Computed values

[HSE06 on r2SCAN+rVV10 geometries] m-HfO2 (001) slab in vacuum (P21/c, 2 cation layers), F substituted for O at 2 F per O, 2 O replaced per 26 Å² on each face (remark: not checked against measurements; the k-mesh can miss a band edge): ionisation energy (mean of both faces) = 10.61 eV, mean of the top- and bottom-surface EAs = 3.62 eV, calculated Eg (counting any surface states) = 6.99 eV
[one-shot HSE06 on r2SCAN+rVV10 orbitals and geometries] m-Hf0.5Zr0.5O2 (110) slab in vacuum (P21/c, 8 cation layers), alternating planes of hafnium and zirconium, 2 by 1 cell, pristine surfaces (remark: not checked against measurements; the k-mesh can miss a band edge): ionisation energy on the higher-vacuum-level side = 6.72 eV, ionisation energy on the lower-vacuum-level side = 6.67 eV, E_vac − E_CBM at the surface with the higher vacuum level = 1.49 eV, electron affinity Eea of the termination with the lower vacuum energy = 1.44 eV, calculated Eg (counting any surface states) = 5.23 eV
[one-shot HSE06 on r2SCAN+rVV10 orbitals and geometries] 6-cation-layer brookite TiO2(001) slab in vacuum, planes indexed using lattice constants 9.2, 5.4, 5.1 Å, after adsorption of 3 H2O on each face of the 50 Å² cell (remark: not checked against measurements; sensitive to the arrangement of H; the k-mesh can miss a band edge): ionisation energy (mean of both faces) = 7.67 eV
[HSE06 on r2SCAN+rVV10 geometries] free-standing (110) slab of tetragonal (P42/nmc) ZrO2 with 6 cation layers, 1 O replaced with 1 NH per face per 26 Å² surface unit cell, indices based on a 3.6 × 3.6 × 5.2 Å unit cell (remark: this method missed its lab check; it may have no barrier to the lower form; sensitive to the arrangement of H; only metastable; the k-mesh can miss a band edge): bulk-referenced ionization potential (average of the two surfaces) = 7.87 eV